Calculated properties

| formula | system | functional | remark | formation energy (against NH3(g) and H2(g)) [eV] | change in adsorption energy from the clean surface (positive if weaker) [eV] |
|---|---|---|---|---|---|
| NH2 on Rh(111) with 11.9 preadsorbed O atoms per nm² | 1.01 nm² cell | RPBE//rev-vdW-DF2 | the same calculation in rev-vdW-DF2 missed its lab check on clean surfaces | 0.76 | 0.68 |